Simulation summary

According to r2SCAN+D3(BJ)-ATM+SOC, a (11$\bar{2}$0)-oriented CaHg$_{2}$ surface in P6/mmm (7.3 Å film) has a work function of 3.83 eV. At the rev-vdW-DF2 level, a (100)-oriented TiMoSi$_{4}$ surface in C2/m (13.5 Å film) (remark: doubtful: it includes the strain energy of another functional's geometry) shows a surface energy of 1.45 J/m2. At the r2SCAN level, the (110) surface of Y4AuAl3 in P4/mmm (7.6 Å film) shows a mean distance to the nearest neighbour of 3.066 Å, a distance between the film's outermost nuclei of 5.311 Å and a shortest distance between two atoms of 2.911 Å. At the r2SCAN level, a (100)-oriented La$_{3}$Pd$_{2}$Si$_{2}$N$_{3}$ surface in I4/mmm (7.7 Å film) shows a mean distance to the nearest neighbour of 2.138 Å, a distance between the film's outermost nuclei of 6.341 Å and a shortest distance between two atoms of 1.732 Å. At the LDA level, the (110) surface of K2SCl6 in C2/m (11.1 Å film) (remark: doubtful: it includes the strain energy of another functional's geometry) shows a surface energy of 0.13 J/m2. According to r2SCAN+SOC, Cu at the Mg position (CuMg) in Mg$_{2}$AuIn in P4/mmm (1 in 16) has a density of states within about 0.4 eV of the Fermi level of 0.316 states/eV per atom. At the WC level, Sb at the Bi position (SbBi) in Sr$_{4}$PBiO in I4mm (1 in 5) (remark: doubtful: it includes the strain energy of another functional's geometry) shows a substitution energy of -0.31 eV. According to HISS+SOC, the (11-20) surface of TaVMoC2 in R3m (6.0 Å film) has a calculated band gap of 0.00 eV. According to AM05, Ca$_{3}$ZnIn$_{4}$N$_{4}$ in I4mm (remark: doubtful) has a density of states within about 0.4 eV of the Fermi level of 0.120 states/eV per atom. According to PET-OMat-S (machine-learned potential), CdHg$_{4}$SSe$_{4}$ in Imm2 has a volume of 29.9 Å³/atom. According to r2SCAN+D3(BJ), InSiS$_{3}$ in P$\bar{3}$1m has an elastic constant C33 of 34.55 GPa, an elastic constant C44 of 6.97 GPa and a Poisson's ratio (Hill average) of 0.265. According to GFN1-xTB (tight binding), SnSi$_{7}$Ge$_{8}$ in Amm2 has a calculated widest gap near the Fermi level of 0.281 eV and a calculated gap between filled and empty levels of 0.281 eV. According to HSE12s, a two-dimensional crystal of NbW$_{2}$Mo$_{2}$S$_{10}$ has a calculated widest gap near the Fermi level of 1.768 eV and a calculated gap between filled and empty levels of 0.000 eV. According to PBEsol, a (111)-oriented L12 ZrPt$_{3}$ surface (9.2 Å film) (remark: doubtful) has a density of states within about 0.2 eV of the Fermi level of 0.484 states/eV per atom. At the r2SCAN level, a neutral La-on-Ti antisite (site 2 of 3) in LiLa4Ti3O12 in P-1 (40-atom cell) (remark: doubtful) shows a net spin moment of the cell of 0.349 μB. At the PBEsol level, In substituting for Ir in FeIr3 in Pm-3m (1 in 24) (remark: doubtful) shows a density of states within about 0.4 eV of the Fermi level of 1.089 states/eV per atom, a spin polarisation near the Fermi level of -1.82 %, a net spin moment of the cell of 0.258 μB and a largest spin moment on one atom of 2.396 μB. At the r2SCAN+D3(BJ)-ATM level, Ge at the As position (GeAs) (next to 1 Al and 3 Ga) in Ga$_{2}$Al$_{2}$N$_{3}$As in P1 (1 in 4) (remark: doubtful: it includes the strain energy of another functional's geometry) shows a substitution energy of 0.90 eV. According to HSEsol, Ca$_{6}$CuPd$_{2}$Au$_{3}$ in Cmmm has a density of states within about 0.4 eV of the Fermi level of 0.423 states/eV per atom and an energy of mixing from Ca2PdAu and Ca2CuAu in the P4/mmm structure of -5.787 meV/atom. According to GFN1-xTB (tight binding), TiSe$_{2}$ (titanium(IV) selenide) in C2/m has a density of states within about 0.4 eV of the Fermi level of 1.776 states/eV per atom. At the BLYP level, Hf$_{2}$GaN in R$\bar{3}$m shows a calculated band gap of 0.00 eV. At the SevenNet-l3i5 (machine-learned potential) level, Ge$_{3}$SnPb$_{4}$ in Cm (remark: doubtful: it relaxed to a cell whose proportions differ from the given one's by over 8%) shows a volume of 35.0 Å³/atom. At the r2SCAN level, a (110) film of Mg2ZrTi (about 8 Å thick, with Ag for the outermost Mg) (remark: doubtful: the cells may be in different spin or electronic states, so their differences needn't come from the stated change) shows a density of states within about 0.2 eV of the Fermi level of 0.804 states/eV per atom. At the SOGGA level, a (101)-oriented YSc$_{4}$Pd$_{5}$ surface in P4/mmm (13.0 Å film) (remark: doubtful: it includes the strain energy of another functional's geometry) shows a surface energy of 1.73 J/m2. According to PBEsol, the (010) surface of Ti2VN3 in P21/m (4.4 Å film) has a calculated band gap of 0.00 eV.